Calculated properties

Formula  Space group  Case  Functional  Remark  Defect formation energy [eV]
ScInO3  #146  neutral oxygen monovacancy (site 2 of 2), 40-atom cell, from the pure elements  r2SCAN+rVV10  -  4.34
Pt4CuAl7  #160  neutral copper-on-aluminum antisite defect (site 1 of 7), 48-atom cell, from the pure elements  PBEsol  -  1.47
CsUCuSe3  Cmcm  neutral Cu-on-U antisite, 36-atom cell, from the pure elements  r2SCAN  doubtful: it includes the strain energy of another functional's geometry  5.12
CdZn5S5Se  #8  neutral selenium-on-sulfur antisite defect (site 4 of 5), 36-atom cell, from the pure elements  optB88-vdW  doubtful: it includes the strain energy of another functional's geometry  0.50
ordered In0.8Ga0.2P0.4Sb0.6  #1  neutral phosphorus monovacancy (next to 4 In), 30-atom cell, from the pure elements  HSE06  doubtful: it includes the strain energy of another functional's geometry  2.66
Mg6In8Ga  #148  neutral indium monovacancy (next to 1 Ga, 7 In and 5 Mg), 30-atom cell, from the pure elements  LDA  doubtful: it includes the strain energy of another functional's geometry  0.51
Cs2MgPb  #63  neutral interstitial helium, 32-atom cell, from the pure elements  r2SCAN  -  0.49
RaPtBiO6  P312  neutral O vacancy, 27-atom cell, from the pure elements  r2SCAN+rVV10  -  1.04
double perovskite CaHe2ZrF6  -  neutral zirconium monovacancy, 40-atom cell, from the pure elements  LDA  doubtful: it includes the strain energy of another functional's geometry  25.28
ordered Hf0.6Ti0.4Se1.8Te0.2  #156  neutral interstitial hydrogen, 45-atom cell, from the pure elements  HSE06+D3(BJ)  doubtful: it includes the strain energy of another functional's geometry  0.91
ordered LaIr2As0.5P1.5  #115  neutral iridium monovacancy (site 3 of 3), 30-atom cell, from the pure elements  r2SCAN+D3(BJ)-ATM  -  1.40
CoPdSi4  #166  neutral cobalt monovacancy, 24-atom cell, from the pure elements  OFR2  doubtful: it includes the strain energy of another functional's geometry  2.97
YSc4  I4/mmm  neutral Y vacancy, 25-atom cell, Y-rich  r2SCAN  -  1.60
La2PtSe  #194  neutral selenium monovacancy, 32-atom cell, from the pure elements  r2SCAN  -  4.60
Ca6Au5Cu  #12  neutral copper-on-gold antisite defect (site 3 of 3), 36-atom cell, from the pure elements  SCAN+rVV10  doubtful: it includes the strain energy of another functional's geometry  1.77
Ga3Al3P4As2  P-4m2  neutral Cu interstitial, 24-atom cell, from the pure elements  PET-OMat-S+D3(BJ) (machine-learned potential)  -  1.57
Ba4MgAg2  #194  neutral magnesium-on-silver antisite defect, 42-atom cell, from the pure elements  PET-OMAD-S (machine-learned potential)  -  0.31
RbCdInCl6  #149  neutral interstitial chlorine, 27-atom cell, from the pure elements  PBEsol  -  0.80
Ge7Si5  Pm  neutral Si interstitial, 24-atom cell, Ge-rich  HSE06  doubtful: it includes the strain energy of another functional's geometry  4.26
CuTe2Se2  #2  neutral interstitial hydrogen, 30-atom cell, from the pure elements  LDA  doubtful: it includes the strain energy of another functional's geometry  0.06
Ca2RuRh3Si4  P-4m2  neutral Rh interstitial, 30-atom cell, from the pure elements  HSE06  doubtful: it includes the strain energy of another functional's geometry  0.79
Ni6AgS8  #148  neutral sulfur monovacancy (next to 4 Ni), 30-atom cell, from the pure elements  HSE06  doubtful: it includes the strain energy of another functional's geometry  0.53
ordered Mg0.5Hg0.5SnTe2  #10  neutral interstitial lithium, 32-atom cell, from the pure elements  PBEsol  -  -0.75
ScPd7P2  #139  neutral phosphorus-on-palladium antisite defect (11-fold site), 30-atom cell, from the pure elements  N12  doubtful: it includes the strain energy of another functional's geometry  1.54
CoNiAs  #62  neutral arsenic monovacancy, 24-atom cell, from the pure elements  PBEsol  -  3.38
Mg3AlB8  P6/mmm  neutral B-on-Al antisite, 48-atom cell, from the pure elements  r2SCAN  -  3.06
Zn8SSeTe6  Pmm2  neutral Te vacancy (site 2 of 3), 32-atom cell, from the pure elements  r2SCAN  -  3.24
Cd2SSe  R3m  neutral Se-on-S antisite (site 1 of 4), 48-atom cell, from the pure elements  MACE-MPA-0 (machine-learned potential)  -  -0.02
Cu6InSi  Pmm2  neutral Cu vacancy (site 1 of 4), 32-atom cell, from the pure elements  HSE06  doubtful: it includes the strain energy of another functional's geometry  0.74
PbOsO3  I41/amd  neutral Os interstitial, 40-atom cell, from the pure elements  r2SCAN  -  4.28
TiCu6Al6  C2/m  neutral Cu vacancy (site 1 of 2), 26-atom cell, from the pure elements  LDA  doubtful: it includes the strain energy of another functional's geometry  1.37
Pb2CdSe2Te  Immm  neutral Te-on-Se antisite, 30-atom cell, from the pure elements  PBEsol  -  0.39